Calculated properties

crystal; symmetry; functional; magnetic moment [μB/atom]
WMn5O12; Cmmm, No. 65; r2SCAN; 0.00